Computed values

At the r2SCAN+U fit to orders level, rhombohedral SrNi₄O₈ (R3̄m, #166) (transition: Néel) shows a mean-field Néel temperature T_N from energy mapping of 7.0 K, a Weiss constant from a fit to ordered spin states of -13 K and a magnon bandwidth from energy mapping of 3 meV.